DFT results

PBEsol on HSE06 geometries predicts that a pair made of a gallium substitutional on aluminum and a lithium substitutional on aluminum in wurtzite aluminium nitride (charge -1, spin 1/2, about Cs symmetry, nucleus: N with 3 Al at 1.82 to 1.85 Å and 1 Li at 1.95 Å, 3.31 Å from the atom with the most spin, mean of 2 alike) (remark: the sign means little, as η is near 1) has a C_Q(¹⁴N) of -0.43 MHz.